formula	symmetry	system	functional	remark	result	experimental value
Cd3O2S	Cc, No. 9	p-type transport	r2SCAN + SOC	The undoped crystal's own electrons and holes change the coefficient by 10 μV/K or more up to 10¹⁹ per cm³ at 600 K and up to 10²⁰ at 900 K, and the second set's often at heavier doping and lower temperature too. Those values, of which some even have their sign reversed, hang on the gap, and on giving electrons and holes the same relaxation time. r2SCAN usually makes a gap too narrow. HSE06 gives these bands a gap of 1.14 eV	Seebeck coefficient at 300 K (doping 1e+18 per cm³) 545 μV/K; Seebeck coefficient at 300 K (doping 1e+19 per cm³) 351 μV/K; Seebeck coefficient at 300 K (doping 1e+20 per cm³) 181 μV/K; Seebeck coefficient at 300 K (doping 1e+21 per cm³) 93 μV/K	-
K3Pb2Cl8	P-1, No. 2	-	r2SCAN+rVV10 and HSE06	-	electronic permittivity 2.65; ionic permittivity 5.23; refractive index 1.63; birefringence 0.238; reflectance below the gap 0.057; electronic polarisability 40.2 Å³ per formula unit	-
Ba3NiTa2O9	P-3m1	at 600 K	r2SCAN+U	-	lattice thermal conductivity 3.2 W/(m K); isotopically pure lattice thermal conductivity 3.2 W/(m K); lattice thermal conductivity in 100 nm grains 2.7 W/(m K); lattice thermal diffusivity 1.1 mm²/s; isochoric heat capacity 2.87 MJ/(m³ K); heat capacity weighted anharmonic linewidth percent of frequency 3.7	-
CuMoO4-III	P-1	at 300 K	r²SCAN	-	lattice thermal conductivity (a) 5.6 W/(m K); lattice thermal conductivity (b) 7.9 W/(m K); lattice thermal conductivity (c) 5.0 W/(m K)	-
LS2	Ccc2, No. 37	-	r²SCAN	-	energy above hull 0.0 meV/atom; cohesive energy 5.80 eV/atom; density 2.46 g/cm³	density = 2.454 g/cm³ (orthorhombic)
Cs2S2O8	P21/c	-	r²SCAN	without LO-TO splitting	top optical phonon 1311 cm-1	-
rubidium sesquioxide	P1, No. 1	-	r²SCAN	-	mean phonon frequency (Rb) 76 cm-1; mean phonon frequency (O) 273 cm-1	-
MnScInF6	P312, No. 149	-	r2SCAN+U	-	energy above hull 69 meV/atom; density 3.48 g/cm³	-